Calculated properties

* SnZrSe4 (#82), under biaxial strain of +2% in the (001) plane: DFT-LDA theoretical lowest direct band-gap energy E_dir 1.068 eV